{"formula": "ZrHf2Sb", "sg": "Cmcm", "xc": "the Boltzmann equation for a metal (on r²SCAN's electron-phonon coupling, with PBEsol's spin-orbit correction)", "electron mean free path λ (300 K) [nm]": 2.8, "electron-phonon resistivity ρ_e-ph at T = 300 K [μΩ·cm]": 60.60, "r2SCAN square-wire resistivity ρ (w = 8 nm, T = 300 K, any SOC correction included) [μΩ·cm]": 53.4, "τ_Drude (300 K, r2SCAN, SOC-corrected where applicable) [fs]": 6.4, "resistivity along the most resistive direction divided by that along the least resistive (r²SCAN, any spin-orbit correction included)": 2.96, "lowest principal value of ρ_e-ph at 300 K from r2SCAN with any correction for spin-orbit interaction [μΩ·cm]": 42.69}
{"formula": "NbTi4C4", "sg": "C2/m", "xc": "phonons alone in PBEsol, at 300 K", "electron mean free path λ (300 K) [nm]": 10.8}
{"formula": "L12 Ni3Si", "xc": "phonons alone in PBEsol, at 300 K", "electron mean free path λ (300 K) [nm]": 11.0}
{"formula": "A15 Mo3Ge", "sg": "Pm-3n", "xc": "phonons alone in r²SCAN, at 300 K", "electron mean free path λ (300 K) [nm]": 6.3, "electron-phonon resistivity ρ_e-ph at T = 300 K [μΩ·cm]": 15.32, "observed": "resistivity 33.5 μΩ cm"}
{"formula": "In3Pt2Sc3", "sg": "P-62m", "xc": "phonons alone in PBEsol, at 300 K", "electron mean free path λ (300 K) [nm]": 5.7}
{"formula": "Y3Se2S2", "sg": "C2/m", "xc": "phonons alone in PBEsol, at 300 K", "electron mean free path λ (300 K) [nm]": 7.3}
{"formula": "AuPt6Sb", "sg": "Fm-3m", "xc": "phonons alone in PBEsol, at 300 K", "electron mean free path λ (300 K) [nm]": 4.7}
{"formula": "YTh3", "sg": "Pm-3m", "xc": "phonons alone in PBEsol, at 300 K", "electron mean free path λ (300 K) [nm]": 3.2}